{"compound": "interstitial Cu at the (11-22) twin boundary in WC-type TaN", "system": "most stable site, one solute atom per 0.84 nm²", "method": "r2SCAN meta-GGA", "nearest N neighbor distance of the Cu solute [angstrom]": 1.93, "nearest Ta neighbor distance of the Cu solute [angstrom]": 2.48, "Cu solute charge from Bader analysis [e]": -0.42, "site volume of the Cu solute from Voronoi tessellation [Å3]": 14.7}